Calculated properties

Ir (#225), random distribution of Al on the Ir sublattice, concentration of 12.0 per 100 host sites, no thermal vibrations, isotropic average; r2SCAN + Kubo-Greenwood on PBEsol geometries (remark: not checked against measurements; spin-orbit coupling, which is left out, would probably raise it); ρ<sub>0</sub> 52.6 μΩ·cm; residual resistivity per unit defect concentration 4.4 μΩ cm per % of sites
amorphous W80C20, melt-quenched, atoms at rest; PBEsol + Kubo-Greenwood (remark: the same calculation in r2SCAN missed its lab check on glasses; a learned potential made the glass); zero-temperature resistivity 141 μΩ·cm
Cu (Fm-3m), randomly placed Al atoms on Cu sites, 2.9 per 100 lattice sites, atoms at rest, averaged over directions; r2SCAN + Kubo-Greenwood on PBEsol geometries (remark: not checked against measurements); ρ<sub>0</sub> 2.8 μΩ·cm; residual resistivity per unit defect concentration 0.97 μΩ cm per % of sites
Al<sub>3</sub>Ir in amorphous form, generated by the melt-quench method, ionic motion neglected; r2SCAN + Kubo-Greenwood on PBEsol geometries (remark: this method missed its lab check on glasses; a learned potential made the glass); zero-temperature resistivity 225 μΩ·cm
amorphous Ru80N20, melt-quenched, atoms at rest; LDA + Kubo-Greenwood on PBEsol geometries (remark: the same calculation in r2SCAN missed its lab check on glasses; a learned potential made the glass); zero-temperature resistivity 106 μΩ·cm
Ru (#194), randomly distributed C interstitials, concentration of 12.0 per 100 host sites, no thermal vibrations, isotropic average; PBEsol + Kubo-Greenwood (remark: not checked against measurements); ρ<sub>0</sub> 40.4 μΩ·cm; residual resistivity per unit defect concentration 3.4 μΩ cm per % of sites
HfAl (Cmcm), randomly placed Hf vacancies, 6.2 per 100 lattice sites, or 12% of the Hf sites, atoms at rest, averaged over directions; PBEsol + Kubo-Greenwood (remark: not checked against measurements); ρ<sub>0</sub> 140 μΩ·cm; residual resistivity per unit defect concentration 22 μΩ cm per % of sites
Rh1 Si1 (#62), randomly distributed Si vacancies, c = 6.0/100 per lattice site, or 12% relative to Si sites only, static ions, directional average; PBEsol + Kubo-Greenwood (remark: not checked against measurements; may be somewhat high, as the method gives the perfect crystal a resistivity too; the host has few or slow carriers, so it may be off severalfold; a cell changed shape, which a film might not allow); ρ<sub>0</sub> 183 μΩ·cm; residual resistivity per unit defect concentration 30 μΩ cm per % of sites